First-principles data

- HfZrO₄ (hafnium zirconate) (Pc, #7), pair made of a carbon-on-oxygen substitution and a carbon-on-oxygen substitution, polar orthorhombic phase, Hf and Zr in alternate (001) planes, charge -1, spin 1/2, on the O site with 2 Hf and 2 Zr at a mean 2.19 Å and the O site with 2 Hf and 2 Zr at a mean 2.19 Å, about C1 symmetry, nucleus: O with 2 Hf at 2.12 to 2.23 Å and 2 Zr at 2.17 to 2.24 Å, 2.85 Å from the atom with the most spin: HSE06 (remark: this charge is never the stable one) oxygen-17 hyperfine interaction tensor eigenvalue closest to zero -4.42 MHz, principal component of A(¹⁷O) with the second-largest magnitude -4.55 MHz, largest-magnitude principal value of the ¹⁷O hyperfine tensor -9.21 MHz, core-polarization contribution to the ¹⁷O isotropic hyperfine coupling constant 0.98 MHz
- sapphire (aluminum(III) oxide), pair made of a gallium-on-aluminum substitution and a carbon-on-oxygen substitution, charge +3, spin 1/2, about C1 symmetry, nucleus: O with 1 C at 1.40 Å and 3 Al at 1.90 to 2.21 Å, 1.4 Å from the atom with the most spin: HSE06 oxygen-17 hyperfine interaction tensor eigenvalue closest to zero 5.32 MHz, principal component of A(¹⁷O) with the second-largest magnitude 6.76 MHz, largest-magnitude principal value of the ¹⁷O hyperfine tensor -40.4 MHz, core-polarization contribution to the ¹⁷O isotropic hyperfine coupling constant 10.9 MHz
- hafnon (hafnium(IV) silicate), pair made of a hydrogen interstitial and a silicon-on-hafnium antisite, charge +2, spin 1/2, about C1 symmetry, nucleus: O with 1 Si at 1.64 Å and 2 Hf at 2.16 to 2.23 Å, 2.5 Å from the atom with the most spin: HSE06 oxygen-17 hyperfine interaction tensor eigenvalue closest to zero -0.10 MHz, principal component of A(¹⁷O) with the second-largest magnitude 0.55 MHz, largest-magnitude principal value of the ¹⁷O hyperfine tensor -62.8 MHz, core-polarization contribution to the ¹⁷O isotropic hyperfine coupling constant 17.5 MHz
- MgO (magnesium monoxide), pair made of an oxygen-site vacancy and a boron-on-magnesium substitution, charge 0, spin 1/2, about Cs symmetry, nucleus: O with 5 Mg at 1.98 to 2.06 Å, 2.75 Å from the atom with the most spin: HSE06 oxygen-17 hyperfine interaction tensor eigenvalue closest to zero -13.3 MHz, principal component of A(¹⁷O) with the second-largest magnitude -13.3 MHz, largest-magnitude principal value of the ¹⁷O hyperfine tensor -20.4 MHz, core-polarization contribution to the ¹⁷O isotropic hyperfine coupling constant 1.52 MHz
- BN (F-43m), O on N's site next to a vacancy of B, charge +1, spin 3/2, about C3v symmetry, nucleus: O with 3 B at 1.55 Å, part of the defect, 2.81 Å from the atom with the most spin: HSE06 (remark: a state with opposed spins is lower; not HSE06's ground state) oxygen-17 hyperfine interaction tensor eigenvalue closest to zero -5.99 MHz, principal component of A(¹⁷O) with the second-largest magnitude -5.99 MHz, largest-magnitude principal value of the ¹⁷O hyperfine tensor -15.4 MHz, core-polarization contribution to the ¹⁷O isotropic hyperfine coupling constant 2.68 MHz
- bixbyite diindium trioxide (Ia3̄, #206), palladium-on-indium substitution, charge 0, spin 1/2, on the In site with 6 O at a mean 2.18 Å, about Ci symmetry, nucleus: O with 3 In at 2.11 to 2.18 Å and 1 Pd at 2.27 Å, 2.27 Å from the atom with the most spin, mean of 2 alike: HSE06 oxygen-17 hyperfine interaction tensor eigenvalue closest to zero -54.7 MHz, principal component of A(¹⁷O) with the second-largest magnitude -54.9 MHz, largest-magnitude principal value of the ¹⁷O hyperfine tensor -120 MHz, core-polarization contribution to the ¹⁷O isotropic hyperfine coupling constant 18.1 MHz
- alpha-quartz silicon(IV) oxide, pair made of a tin-on-silicon substitution and a germanium-on-silicon substitution, charge -1, spin 1/2, about C1 symmetry, nucleus: O with 1 Si at 1.59 Å and 1 Sn at 1.97 Å, 1.97 Å from the atom with the most spin: HSE06 (remark: a lower, rearranged state exists) oxygen-17 hyperfine interaction tensor eigenvalue closest to zero -32.7 MHz, principal component of A(¹⁷O) with the second-largest magnitude -32.9 MHz, largest-magnitude principal value of the ¹⁷O hyperfine tensor -49.9 MHz, core-polarization contribution to the ¹⁷O isotropic hyperfine coupling constant 3.71 MHz
- monoclinic hafnium(IV) oxide, pair made of an oxygen-site vacancy and a tungsten-on-hafnium substitution, charge +2, spin 1, on the O site with 3 Hf at a mean 2.08 Å, about C1 symmetry, nucleus: O with 1 W at 2.02 Å and 3 Hf at 2.17 to 2.39 Å, 2.02 Å from the atom with the most spin: HSE06 oxygen-17 hyperfine interaction tensor eigenvalue closest to zero 0.57 MHz, principal component of A(¹⁷O) with the second-largest magnitude 4.47 MHz, largest-magnitude principal value of the ¹⁷O hyperfine tensor -8.50 MHz, core-polarization contribution to the ¹⁷O isotropic hyperfine coupling constant 2.37 MHz
- tetragonal SrTiO3 (I4/mcm), Ru on Ti's site, charge +1, spin 3/2, about C1 symmetry, nucleus: O with 1 Ru at 1.94 Å, 1 Ti at 2.01 Å and 2 Sr at 2.67 to 2.74 Å, 1.94 Å from the atom with the most spin: HSE06 (remark: some of the distortion may be the host's own) oxygen-17 hyperfine interaction tensor eigenvalue closest to zero 5.18 MHz, principal component of A(¹⁷O) with the second-largest magnitude -6.20 MHz, largest-magnitude principal value of the ¹⁷O hyperfine tensor -6.48 MHz, core-polarization contribution to the ¹⁷O isotropic hyperfine coupling constant 5.29 MHz
- anatase titanium(IV) oxide (I4₁/amd, #141), manganese-on-titanium substitution, charge -2, spin 5/2, about D2d symmetry, nucleus: O with 2 Ti at 1.86 to 1.87 Å and 1 Mn at 2.19 Å, 2.19 Å from the atom with the most spin, mean of 2 alike: HSE06 oxygen-17 hyperfine interaction tensor eigenvalue closest to zero -6.10 MHz, principal component of A(¹⁷O) with the second-largest magnitude -6.76 MHz, largest-magnitude principal value of the ¹⁷O hyperfine tensor -10.0 MHz, core-polarization contribution to the ¹⁷O isotropic hyperfine coupling constant 0.84 MHz
- bixbyite yttrium sesquioxide, pair made of an yttrium-site vacancy and an oxygen-site vacancy, charge -2, spin 1/2, on the Y site with 6 O at a mean 2.28 Å, about C1 symmetry, nucleus: O with 4 Y at 2.22 to 2.34 Å, 4.29 Å from the atom with the most spin: HSE06 oxygen-17 hyperfine interaction tensor eigenvalue closest to zero -8.18 MHz, principal component of A(¹⁷O) with the second-largest magnitude -8.57 MHz, largest-magnitude principal value of the ¹⁷O hyperfine tensor -15.8 MHz, core-polarization contribution to the ¹⁷O isotropic hyperfine coupling constant 1.68 MHz
- orthorhombic Si₂N₂O (disilicon dinitride oxide) (Cmc2₁, #36), pair made of a boron-on-silicon substitution and an aluminum-on-silicon substitution, charge -1, spin 1/2, about C1 symmetry, nucleus: O with 1 B at 1.46 Å and 1 Si at 1.61 Å, 2.42 Å from the atom with the most spin: HSE06 oxygen-17 hyperfine interaction tensor eigenvalue closest to zero -18.6 MHz, principal component of A(¹⁷O) with the second-largest magnitude -18.7 MHz, largest-magnitude principal value of the ¹⁷O hyperfine tensor -38.3 MHz, core-polarization contribution to the ¹⁷O isotropic hyperfine coupling constant 4.92 MHz
- monoclinic ZrO2 (P21/c), Ta on Zr's site next to interstitial H, charge +1, spin 1/2, about C1 symmetry, nucleus: O with 1 Ta at 2.15 Å and 3 Zr at 2.18 to 2.28 Å, 2.15 Å from the atom with the most spin: HSE06 (remark: this charge is never the stable one) oxygen-17 hyperfine interaction tensor eigenvalue closest to zero 1.58 MHz, principal component of A(¹⁷O) with the second-largest magnitude 2.75 MHz, largest-magnitude principal value of the ¹⁷O hyperfine tensor -7.40 MHz, core-polarization contribution to the ¹⁷O isotropic hyperfine coupling constant 1.08 MHz
- beta-Ga2O3 (C2/m), Ca on Ga's site next to Zr on Ga's site, charge +1, spin 1/2, on the Ga site with 6 O at a mean 2.00 Å and the Ga site with 6 O at a mean 2.00 Å, about C1 symmetry, nucleus: O with 2 Ga at 1.91 to 2.07 Å and 1 Ca at 2.29 Å, with the most spin: HSE06 oxygen-17 hyperfine interaction tensor eigenvalue closest to zero 68.7 MHz, principal component of A(¹⁷O) with the second-largest magnitude 71.9 MHz, largest-magnitude principal value of the ¹⁷O hyperfine tensor -306 MHz, core-polarization contribution to the ¹⁷O isotropic hyperfine coupling constant 106 MHz